non-crystalline In-Zn oxide of metal composition In:Zn = 2:1, O atom (bonded to 3 In and 1 Zn; 2.82 Å from the defect) at an O vacancy holding one H (charge -1; as H on metal; the missing O was bonded to 3 In; nearest metals In at 1.9 Å, In at 2.0 Å, In at 2.7 Å, Zn at 3.0 Å and Zn at 3.1 Å); r²SCAN (remark: such values missed their lab check; a learned potential made the glass; it may ionize in a larger cell; metals trap two of the electrons, and in HSE06 such forms are almost never as stable as charge +1); nuclear quadrupole coupling constant C_Q of ¹⁷O: 2.16 MHz; quadrupolar asymmetry parameter ηQ: 0.54
non-crystalline Ga-Zn oxide of metal composition Ga:Zn = 2:1, O atom (bonded to 1 Ga and 2 Zn; to 1 Ga and 3 Zn without the defect; 3.80 Å from the defect) at interstitial H (charge +1; as a hydroxyl; nearest metals Ga at 2.2 Å, Ga at 2.4 Å, Ga at 2.6 Å, Ga at 3.1 Å and Zn at 3.3 Å); LAK on r2SCAN geometries (remark: such values missed their lab check; a learned potential made the glass); nuclear quadrupole coupling constant C_Q of ¹⁷O: 4.43 MHz